First-principles data

Q: What does r²SCAN give for a (11-20) slab of HKNaP (P3m1, no. 156) (film thickness 9.9 Å)?
A: The calculated minimum direct band gap is 1.288 eV.